Computed values

Crystal  Symmetry  Theory  Remark  Energy of mixing from Sn3Ge3Pb2 and Sn3C3Pb2 in the R3m structure [meV/atom]
Sn3Ge2CPb2  R3m  DFT (r2SCAN)  doubtful: the cell and its end members may not have kept one structure  138.3